DFT results

Crystal; System; Method; Remark; Minimum N(molecule)–Si(surface) distance [angstrom]; Minimum Hf(molecule)–N(surface) distance [angstrom]; Maximum Hf-N bond strain in the molecule on adsorption [%]; Bader charge of the adsorbate [e]
amorphous Si3N4 bearing 4.3 fluorine atoms and 4.3 NH groups per square nanometer; tetrakis(ethylmethylamido)hafnium adsorbed, supercell area of 1.16 nm²; r2SCAN+rVV10; "crowded by its periodic images; one patch of a glass that a learned potential made; the slab has a lower form"; 1.94; 2.36; 16; 0.04